Relaxed structures from a DFT study of Ta on W's site at the 1/2⟨111⟩ 71° mixed dislocation in W (Im-3m)

They can include metastable forms and reference structures, such as a clean host or a free molecule. Learned potentials proposed many of the starting structures, and made any amorphous part.

The defect in the dipole's cell (TaW608), relaxed in PBEsol with the first 411 atoms held:
609
Lattice="37.532 0 -0.4553 1.2473 31.2353 0.4388 0 0 8.1959" pbc="T T T"
W 36.922 8.81 -0.157
W 25.342 1.913 -0.13
W 33.29 2.059 -0.055
W 29.279 4.149 -0.1
W 21.42 4.219 -0.142
W 37.208 4.397 -0.07
W 25.363 6.362 -0.116
W 33.159 6.452 -0.11
W 17.566 6.561 -0.118
W 29.231 8.595 -0.12
W 21.526 8.669 -0.101
W 17.797 11.057 -0.054
W 37.399 0.061 0.01
W 13.908 8.953 -0.039
W 6.756 9.249 0.12
W 10.371 11.446 0.058
W 6.653 13.708 0.131
W 2.994 11.273 0.212
W 22.564 31.059 0.244
W 3.523 6.744 0.343
W 30.574 30.956 0.372
W 3.838 2.419 0.469
W 34.691 28.949 0.456
W 7.911 0.322 0.568
W 7.907 4.784 0.565
W 15.943 0.062 0.672
W 20.04 2.066 0.737
W 11.978 2.424 0.666
W 35.546 11.012 0.735
W 27.98 1.911 0.811
W 24.043 4.155 0.781
W 31.907 4.207 0.823
W 16.131 4.413 0.751
W 27.957 6.356 0.797
W 20.171 6.474 0.792
W 35.771 6.537 0.798
W 12.288 6.76 0.789
W 24.091 8.611 0.802
W 31.803 8.641 0.783
W 16.423 8.842 0.838
W 20.313 10.959 0.836
W 35.968 2.169 0.872
W 12.826 11.303 0.92
W 16.62 13.393 0.892
W 16.709 17.959 0.935
W 9.076 9.259 1.008
W 9.16 13.718 0.997
W 12.926 15.843 0.955
W 9.161 18.182 1.005
W 5.337 20.39 1.029
W 12.977 20.359 0.983
W 1.452 22.523 1.033
W 16.852 22.491 0.982
W 9.16 22.655 1.008
W 13.052 24.835 1.013
W 5.264 24.85 1.003
W 1.271 26.945 0.972
W 17.036 26.93 1.043
W 9.16 27.111 1.008
W 5.193 29.272 0.968
W 13.122 29.267 1.047
W 5.451 11.428 1.072
W 1.678 13.475 1.123
W 5.385 15.907 1.051
W 1.591 18.018 1.079
W 21.138 28.942 1.104
W 1.912 8.925 1.174
W 25.244 30.956 1.188
W 2.36 4.516 1.311
W 6.277 6.861 1.318
W 33.258 31.059 1.315
W 2.561 0.18 1.399
W 6.558 2.53 1.437
W 37.383 29.07 1.386
W 10.575 0.283 1.526
W 14.682 2.297 1.61
W 10.719 4.663 1.593
W 22.698 1.971 1.667
W 30.627 1.967 1.747
W 26.66 4.128 1.707
W 18.784 4.309 1.671
W 34.549 4.293 1.742
W 22.768 6.404 1.702
W 30.556 6.389 1.712
W 14.949 6.658 1.708
W 26.66 8.584 1.707
W 18.968 8.748 1.732
W 34.368 8.715 1.682
W 11.452 9.096 1.848
W 15.3 11.17 1.795
W 15.421 15.735 1.838
W 7.911 11.514 1.931
W 11.654 13.638 1.864
W 7.902 15.95 1.929
W 11.69 18.141 1.892
W 15.507 20.279 1.878
W 7.886 20.421 1.924
W 4.017 22.598 1.932
W 11.729 22.629 1.912
W 15.649 24.765 1.923
W 7.863 24.883 1.917
W 3.912 27.032 1.891
W 11.777 27.084 1.933
W 7.839 29.327 1.903
W 4.376 9.074 2.019
W 4.16 13.613 1.998
W 4.102 18.114 1.963
W 15.78 29.173 1.978
W 19.877 31.177 2.043
W 0.517 11.131 2.072
W 27.909 30.916 2.146
W 0.861 6.637 2.158
W 35.952 31.177 2.249
W 5.245 0.282 2.342
W 1.129 2.289 2.257
W 5.096 4.655 2.27
W 9.261 2.533 2.429
W 13.256 0.18 2.469
W 17.369 2.176 2.541
W 9.531 6.867 2.54
W 25.342 1.913 2.602
W 29.279 4.149 2.632
W 21.42 4.219 2.59
W 13.451 4.529 2.555
W 25.363 6.362 2.616
W 33.159 6.452 2.622
W 17.566 6.561 2.614
W 29.231 8.595 2.612
W 21.526 8.669 2.631
W 36.922 8.81 2.575
W 37.399 0.061 2.742
W 33.29 2.059 2.677
W 37.208 4.397 2.662
W 13.908 8.953 2.693
W 17.797 11.057 2.678
W 14.137 13.515 2.74
W 10.371 11.446 2.79
W 10.42 15.925 2.807
W 14.206 18.062 2.78
W 6.628 18.173 2.849
W 10.435 20.409 2.82
W 6.588 22.644 2.835
W 14.294 22.57 2.815
W 2.66 24.786 2.824
W 10.456 24.877 2.831
W 6.541 27.09 2.815
W 2.529 29.18 2.769
W 10.478 29.326 2.844
W 6.756 9.249 2.852
W 2.994 11.273 2.944
W 6.653 13.708 2.863
W 2.88 15.809 2.904
W 2.798 20.323 2.869
W 14.401 27.02 2.856
W 18.451 29.062 2.905
W 22.564 31.059 2.976
W 3.523 6.744 3.075
W 30.574 30.956 3.104
W 3.838 2.419 3.201
W 34.69 28.949 3.188
W 7.911 0.322 3.3
W 7.907 4.784 3.297
W 15.943 0.062 3.404
W 11.978 2.424 3.398
W 27.98 1.911 3.543
W 20.04 2.066 3.469
W 24.043 4.155 3.513
W 16.131 4.413 3.483
W 27.957 6.356 3.529
W 20.171 6.474 3.524
W 35.771 6.537 3.53
W 12.288 6.76 3.521
W 24.091 8.611 3.534
W 31.803 8.641 3.515
W 35.546 11.012 3.467
W 35.968 2.169 3.604
W 31.907 4.207 3.555
W 16.423 8.842 3.57
W 20.313 10.959 3.568
W 16.62 13.393 3.624
W 9.076 9.259 3.741
W 12.826 11.303 3.652
W 9.16 13.718 3.729
W 12.926 15.843 3.687
W 16.709 17.959 3.667
W 9.161 18.182 3.737
W 12.977 20.359 3.715
W 16.852 22.491 3.714
W 9.16 22.655 3.74
W 13.052 24.835 3.745
W 5.264 24.85 3.735
W 1.271 26.945 3.704
W 9.16 27.111 3.74
W 5.193 29.272 3.7
W 5.451 11.428 3.804
W 5.385 15.907 3.783
W 1.591 18.018 3.811
W 5.337 20.39 3.761
W 1.452 22.523 3.765
W 17.036 26.93 3.775
W 21.138 28.942 3.835
W 13.122 29.267 3.779
W 1.912 8.925 3.906
W 1.678 13.475 3.855
W 25.244 30.956 3.92
W 2.36 4.516 4.043
W 6.277 6.861 4.05
W 33.258 31.059 4.047
W 2.561 0.18 4.131
W 37.383 29.07 4.118
W 6.558 2.53 4.169
W 10.576 0.283 4.258
W 14.682 2.297 4.342
W 10.719 4.663 4.325
W 22.698 1.971 4.399
W 26.66 4.128 4.439
W 18.784 4.309 4.403
W 22.768 6.404 4.434
W 30.556 6.389 4.444
W 14.949 6.658 4.44
W 26.66 8.584 4.439
W 34.368 8.715 4.414
W 30.627 1.967 4.479
W 34.549 4.293 4.474
W 18.968 8.748 4.464
W 15.3 11.17 4.526
W 11.452 9.096 4.58
W 11.655 13.638 4.596
W 15.421 15.735 4.57
W 11.69 18.141 4.624
W 15.507 20.279 4.61
W 11.729 22.629 4.644
W 7.863 24.883 4.649
W 3.912 27.032 4.623
W 7.839 29.327 4.635
W 7.911 11.514 4.663
W 4.16 13.613 4.73
W 7.902 15.95 4.661
W 4.102 18.114 4.695
W 7.886 20.421 4.656
W 4.017 22.598 4.664
W 15.649 24.765 4.655
W 11.777 27.084 4.665
W 15.78 29.173 4.71
W 4.376 9.074 4.751
W 0.517 11.131 4.804
W 19.877 31.177 4.775
W 0.861 6.637 4.89
W 27.908 30.916 4.878
W 1.129 2.289 4.989
W 5.096 4.655 5.002
W 35.952 31.177 4.981
W 5.245 0.282 5.074
W 13.256 0.18 5.201
W 9.261 2.533 5.161
W 25.342 1.913 5.334
W 17.369 2.176 5.273
W 21.42 4.219 5.322
W 13.451 4.529 5.287
W 25.363 6.362 5.348
W 17.566 6.561 5.346
W 9.53 6.866 5.272
W 29.231 8.595 5.344
W 36.922 8.81 5.307
W 33.29 2.059 5.409
W 29.279 4.149 5.364
W 37.207 4.397 5.394
W 33.159 6.452 5.354
W 21.526 8.669 5.363
W 13.908 8.953 5.425
W 17.797 11.057 5.41
W 37.399 0.061 5.474
W 10.371 11.446 5.522
W 14.137 13.515 5.472
W 10.42 15.925 5.539
W 14.206 18.062 5.511
W 14.294 22.57 5.547
W 6.541 27.09 5.547
W 2.529 29.18 5.501
W 6.756 9.249 5.584
W 6.653 13.708 5.595
W 2.88 15.809 5.636
W 6.628 18.173 5.581
W 2.798 20.323 5.601
W 10.435 20.409 5.552
W 6.588 22.644 5.567
W 2.66 24.786 5.556
W 10.456 24.877 5.563
W 14.401 27.02 5.588
W 18.451 29.062 5.637
W 10.478 29.326 5.576
W 2.994 11.273 5.676
W 22.564 31.059 5.708
W 3.523 6.744 5.807
W 30.574 30.956 5.836
W 3.838 2.419 5.933
W 34.69 28.949 5.92
W 7.911 0.322 6.032
W 7.907 4.784 6.029
W 15.943 0.062 6.136
W 11.978 2.424 6.13
W 20.04 2.066 6.201
W 24.043 4.155 6.245
W 16.131 4.413 6.215
W 31.803 8.641 6.246
W 35.546 11.012 6.199
W 27.98 1.911 6.275
W 35.968 2.169 6.336
W 31.907 4.207 6.287
W 27.957 6.356 6.261
W 20.171 6.474 6.256
W 35.771 6.537 6.262
W 12.288 6.76 6.253
W 24.091 8.611 6.266
W 16.423 8.842 6.302
W 20.313 10.959 6.3
W 12.826 11.303 6.384
W 16.62 13.393 6.356
W 12.926 15.843 6.419
W 16.709 17.959 6.399
W 12.977 20.359 6.447
W 16.852 22.491 6.446
W 1.271 26.945 6.436
W 5.193 29.272 6.432
W 9.076 9.26 6.472
W 5.451 11.428 6.536
W 9.16 13.718 6.46
W 5.385 15.907 6.515
W 1.591 18.018 6.543
W 9.161 18.182 6.469
W 5.337 20.39 6.493
W 1.452 22.523 6.497
W 9.16 22.655 6.472
W 13.052 24.835 6.477
W 5.264 24.85 6.467
W 17.036 26.93 6.507
W 9.16 27.111 6.472
W 13.122 29.267 6.511
W 1.912 8.925 6.638
W 1.678 13.475 6.587
W 21.138 28.942 6.567
W 25.244 30.956 6.652
W 2.36 4.516 6.775
W 6.277 6.861 6.782
W 33.258 31.059 6.779
W 2.561 0.18 6.863
W 6.558 2.53 6.901
W 37.383 29.07 6.85
W 10.575 0.283 6.99
W 22.698 1.971 7.132
W 14.682 2.297 7.074
W 18.784 4.309 7.135
W 10.719 4.663 7.057
W 34.368 8.715 7.146
W 30.627 1.967 7.211
W 26.66 4.128 7.171
W 34.549 4.293 7.206
W 22.768 6.404 7.166
W 30.556 6.389 7.176
W 14.949 6.658 7.172
W 26.66 8.584 7.171
W 18.968 8.748 7.196
W 11.452 9.096 7.312
W 15.3 11.17 7.259
W 11.654 13.638 7.328
W 15.421 15.735 7.302
W 15.507 20.279 7.342
W 7.911 11.514 7.395
W 7.902 15.95 7.393
W 4.102 18.114 7.427
W 11.69 18.141 7.356
W 7.886 20.421 7.388
W 4.017 22.598 7.396
W 11.729 22.629 7.376
W 15.649 24.765 7.387
W 7.863 24.883 7.381
W 3.912 27.032 7.355
W 11.777 27.084 7.397
W 15.78 29.173 7.442
W 7.839 29.327 7.367
W 4.376 9.074 7.483
W 0.517 11.131 7.536
W 4.16 13.613 7.462
W 19.877 31.177 7.507
W 0.861 6.637 7.622
W 27.909 30.916 7.61
W 1.129 2.289 7.721
W 5.096 4.655 7.734
W 35.952 31.177 7.713
W 5.245 0.282 7.806
W 13.256 0.18 7.933
W 9.261 2.532 7.893
W 17.369 2.176 8.005
W 13.451 4.529 8.019
W 9.531 6.866 8.004
W 14.137 13.515 8.204
W 14.206 18.062 8.244
W 2.529 29.18 8.234
W 10.42 15.925 8.271
W 6.628 18.173 8.313
W 2.798 20.323 8.333
W 10.435 20.409 8.284
W 6.588 22.644 8.299
W 14.294 22.57 8.279
W 2.66 24.786 8.288
W 10.456 24.877 8.295
W 14.401 27.02 8.32
W 6.541 27.09 8.279
W 10.478 29.326 8.308
W 2.88 15.809 8.368
W 18.451 29.062 8.369
W 33.023 10.915 -0.155
W 36.726 13.341 -0.214
W 25.385 10.829 -0.106
W 29.192 13.064 -0.135
W 21.613 13.176 -0.065
W 26.29 24.379 0.169
W 22.369 26.71 0.159
W 26.559 28.707 0.285
W 30.725 26.586 0.444
W 35.304 20.107 0.642
W 34.96 24.602 0.555
W 35.433 15.553 0.689
W 31.663 17.624 0.715
W 31.445 22.166 0.693
W 27.934 10.817 0.79
W 24.13 13.098 0.822
W 31.718 13.124 0.75
W 27.919 15.284 0.785
Ta 27.909 19.729 0.783
W 20.399 15.503 0.876
W 24.164 17.598 0.851
W 20.52 20.069 0.919
W 24.368 22.144 0.866
W 20.871 24.581 1.006
W 25.1 26.578 1.121
W 29.262 28.709 1.278
W 29.544 24.384 1.401
W 33.46 26.722 1.403
W 37.807 20.226 1.523
W 33.909 22.313 1.539
W 37.581 24.701 1.46
W 34.23 13.22 1.635
W 37.921 15.684 1.569
W 34.143 17.762 1.59
W 30.383 19.811 1.645
W 30.483 10.847 1.685
W 22.843 10.879 1.73
W 26.659 13.056 1.709
W 30.437 15.328 1.664
W 26.655 17.509 1.723
W 26.743 21.997 1.711
W 19.111 13.279 1.779
W 22.894 15.394 1.759
W 19.2 17.846 1.822
W 22.992 19.936 1.796
W 19.397 22.396 1.876
W 23.532 24.479 1.924
W 19.689 26.826 1.963
W 23.841 28.816 2.048
W 27.913 26.458 2.149
W 31.982 28.821 2.245
W 36.145 26.841 2.329
W 36.431 22.428 2.416
W 32.298 24.495 2.371
W 36.726 13.341 2.518
W 32.941 15.428 2.541
W 36.628 17.897 2.471
W 32.828 19.965 2.5
W 25.385 10.829 2.626
W 33.022 10.915 2.577
W 29.192 13.064 2.597
W 25.401 15.314 2.638
W 29.168 17.527 2.584
W 29.065 21.993 2.593
W 21.613 13.177 2.666
W 17.91 15.619 2.723
W 21.682 17.723 2.706
W 25.447 19.795 2.66
W 18.023 20.182 2.768
W 21.911 22.286 2.754
W 18.254 24.678 2.831
W 26.287 24.377 2.905
W 22.368 26.71 2.891
W 26.559 28.707 3.017
W 30.726 26.585 3.177
W 34.96 24.602 3.287
W 35.433 15.553 3.421
W 31.663 17.623 3.449
W 35.306 20.107 3.374
W 31.447 22.166 3.426
W 27.934 10.818 3.522
W 31.718 13.123 3.483
W 27.92 15.284 3.519
W 27.909 19.726 3.529
W 24.129 13.096 3.554
W 20.399 15.503 3.608
W 24.163 17.599 3.584
W 24.366 22.144 3.6
W 20.519 20.069 3.652
W 20.871 24.581 3.738
W 25.099 26.579 3.853
W 29.262 28.71 4.01
W 29.547 24.381 4.13
W 33.461 26.723 4.135
W 37.581 24.701 4.192
W 37.921 15.684 4.301
W 34.143 17.763 4.322
W 37.806 20.226 4.255
W 33.91 22.313 4.27
W 30.483 10.847 4.417
W 26.658 13.056 4.44
W 34.23 13.22 4.367
W 30.437 15.328 4.396
W 30.374 19.811 4.372
W 26.744 21.986 4.437
W 22.843 10.88 4.462
W 19.111 13.279 4.511
W 22.894 15.394 4.49
W 26.659 17.517 4.451
W 22.992 19.935 4.528
W 19.2 17.846 4.554
W 19.397 22.397 4.608
W 23.531 24.48 4.656
W 19.689 26.826 4.695
W 23.841 28.815 4.78
W 27.913 26.457 4.881
W 31.982 28.821 4.978
W 36.431 22.428 5.148
W 32.298 24.495 5.104
W 36.145 26.841 5.061
W 36.628 17.897 5.204
W 32.829 19.965 5.232
W 33.022 10.915 5.309
W 29.192 13.064 5.33
W 36.726 13.341 5.25
W 32.94 15.428 5.274
W 29.169 17.526 5.313
W 29.065 21.996 5.325
W 25.385 10.829 5.358
W 21.613 13.176 5.399
W 25.399 15.311 5.37
W 21.683 17.723 5.439
W 25.445 19.794 5.389
W 17.91 15.619 5.455
W 18.023 20.182 5.5
W 21.911 22.286 5.486
W 26.287 24.376 5.636
W 18.254 24.678 5.564
W 22.368 26.71 5.623
W 26.559 28.707 5.749
W 30.727 26.587 5.908
W 34.96 24.602 6.019
W 35.305 20.107 6.106
W 31.719 13.122 6.215
W 27.918 15.284 6.247
W 35.433 15.553 6.153
W 31.663 17.625 6.178
W 27.91 19.726 6.233
W 31.447 22.166 6.156
W 27.934 10.818 6.254
W 24.129 13.097 6.286
W 20.399 15.503 6.34
W 24.164 17.597 6.313
W 24.367 22.145 6.329
W 20.518 20.069 6.384
W 20.871 24.581 6.47
W 25.1 26.578 6.584
W 29.262 28.71 6.742
W 29.546 24.383 6.861
W 37.581 24.701 6.924
W 33.461 26.722 6.867
W 37.921 15.684 7.033
W 37.806 20.226 6.988
W 33.91 22.314 7.003
W 30.483 10.847 7.149
W 34.23 13.22 7.099
W 30.435 15.331 7.127
W 34.144 17.763 7.054
W 30.372 19.812 7.101
W 22.843 10.88 7.194
W 26.658 13.055 7.173
W 19.111 13.279 7.243
W 22.893 15.394 7.222
W 26.66 17.518 7.179
W 26.744 21.983 7.169
W 19.2 17.846 7.286
W 22.993 19.935 7.259
W 19.397 22.397 7.34
W 23.531 24.48 7.389
W 19.689 26.826 7.427
W 23.841 28.815 7.512
W 27.913 26.458 7.613
W 31.983 28.821 7.71
W 32.298 24.495 7.836
W 36.145 26.841 7.793
W 36.628 17.897 7.936
W 36.431 22.428 7.88
W 32.941 15.429 8.005
W 29.173 17.518 8.041
W 32.828 19.965 7.963
W 25.399 15.31 8.101
W 25.436 19.793 8.116
W 29.066 22.007 8.051
W 17.91 15.619 8.187
W 21.683 17.723 8.17
W 18.023 20.182 8.232
W 21.911 22.285 8.218
W 18.254 24.678 8.295
